Computed values

| crystal | symmetry | theory | E_form [eV/atom] |
|---|---|---|---|
| Cd3ZnO4 | Cmmm | r²SCAN | -1.28 |